{"compound": "TiNiCu2", "space_group": "P21/m", "system": "(001) biaxial strain, ε = -0.5%", "method": "hybrid DFT (HSE06)", "computed bandgap [eV]": 0.00}
{"compound": "Hf3ZrO8", "space_group": "Amm2", "system": "(001) biaxial strain, ε = +1%", "method": "HISS", "computed bandgap [eV]": 6.84}